{"compound": "InSe (indium monoselenide)", "space_group": "I-42d, no. 122", "measured": "InSe (rhombohedral, R3m): density 5.53 g/cm³", "method": "r²SCAN+rVV10", "D_calc [g cm⁻³]": 5.43, "cohesive energy per atom [eV per atom]": 3.15}
{"compound": "IrBa2C2", "space_group": "Pnma, no. 62", "method": "PBE", "D_calc [g cm⁻³]": 7.03, "ΔE vs. competing phases [meV/atom]": 159, "cohesive energy per atom [eV per atom]": 5.29, "Fermi-level density of states [per eV per atom]": 0.43}
{"compound": "Cs2ZrI6 (cesium zirconium iodide)", "space_group": "Fm-3m, no. 225", "method": "rev-vdW-DF2", "D_calc [g cm⁻³]": 4.78, "ΔE vs. competing phases [meV/atom]": -74}
{"compound": "La2SiO4Se", "space_group": "P2/c, no. 13", "measured": "La2SiO4Se (orthorhombic, Pbcm): density 5.813 g/cm³ (single crystal, 111 K, calculated from X-ray cell)", "method": "PBE", "D_calc [g cm⁻³]": 5.61, "ΔE vs. competing phases [meV/atom]": 40, "cohesive energy per atom [eV per atom]": 6.51}